Computed values

1. Nb (Im-3m), interstitial C: RPBE (remark: not checked against measurements) ΔEf relative to the most stable C site 0.00 eV